When La4Zn3In (space group R-3m) is calculated with DFT-r2SCAN, the real part ε_1 of the complex permittivity for 633 nm light is -3.5 and the absorptive part ε_2 of the complex permittivity for 633 nm light is 22.

We ran DFT-r2SCAN on PaAs2 (space group No. 129) (remark: metallic, and in good metals electrons carry most of the heat) and found that its Pugh's ratio B/G is 1.83, its P-wave velocity V_P is 4.55 km/s, its shear-wave speed c_s is 2.55 km/s, its average elastic wave velocity v_m is 2.84 km/s, its Debye temperature θ_D is 303 K and its minimum lattice thermal conductivity κ_min is 0.69 W/m·K.